Computed values

With rev-vdW-DF2, we obtain for N2O adsorbed on Ir(111), with a quarter layer of O in fcc hollows (2×2) (coverage 0.98 per nm², intact) (remark: at best metastable, as a reacted form is lower in r2SCAN+rVV10) a closest bonding distance of adsorbate N to surface Ir of 2.00 angstrom.